Calculated properties

BiRuS in Pc, (11-1) slab by DFT-r2SCAN (remark: may be polar) → E_surf 0.9 J m-2
Ti2AuN in Cmcm, (170) slab by DFT-r2SCAN → E_surf 1.8 J m-2
YThBeAl2Si3 in P3m1, (01-12) slab by DFT-r2SCAN → E_surf 1.1 J m-2
Na6SeS5 in P31m, (10-10) surface by r2SCAN+rVV10 → E_surf 0.6 J m-2
VIr4Zn3 in Pmmn, (212) surface by DFT-r2SCAN → E_surf 2.2 J m-2
Sr3Ru8O16 in P-1, (001) slab by DFT-r2SCAN → E_surf 0.7 J m-2
ZrTaRu2SbTe in P-4m2, (101) slab by DFT-r2SCAN (remark: may be polar) → E_surf 1.8 J m-2
CaSc2O in P4/nmm, (001) slab by DFT-r2SCAN → E_surf 0.6 J m-2
SnSe2 in P-1, (01-1) slab by r2SCAN+rVV10 → E_surf 0.2 J m-2
LaTh3C4 in Pm-3m, (100) slab by r2SCAN+rVV10 → E_surf 1.0 J m-2
LiBa4BiTe3 in Pnma, (101) slab by r2SCAN+rVV10 → E_surf 0.6 J m-2
Ni5Pt3 in Cmmm, (001) surface by DFT-r2SCAN → E_surf 2.3 J m-2
Hf9V11Si10 in Pmm2, (001) slab by DFT-r2SCAN → E_surf 2.4 J m-2
Nb3ReOs in R-3m, (0001) surface by DFT-r2SCAN → E_surf 3.1 J m-2
Ca3V2O8 in Fddd, (111) surface by DFT-r2SCAN (remark: perhaps lowered by a distortion) → E_surf 1.0 J m-2
Sc2BAs3O12 in P63/m, (10-12) slab by DFT-r2SCAN (remark: perhaps lowered by a distortion) → E_surf 0.9 J m-2
Li4Zn5Ga2SiAs8 in P-42m, (112) slab by DFT-r2SCAN (remark: may be polar) → E_surf 0.8 J m-2
Y3BO6 in Pnma, (110) slab by DFT-r2SCAN → E_surf 1.2 J m-2
Sc2PbC in P63/mmc, (10-12) surface by DFT-r2SCAN → E_surf 1.3 J m-2
Cs2Zn3S4 in Ibam, (001) slab by DFT-r2SCAN (remark: may be polar) → E_surf 1.1 J m-2
HgBe3Te4 in P-43m, (110) slab by r2SCAN+rVV10 → E_surf 0.4 J m-2
Y2CdSe4 in Pnma, (121) slab by r2SCAN+rVV10 → E_surf 0.8 J m-2
K2HfTe3 in C2/m, (110) surface by r2SCAN+rVV10 → E_surf 0.4 J m-2
SrZn3Te4 in I-42m, (103) slab by DFT-r2SCAN → E_surf 0.3 J m-2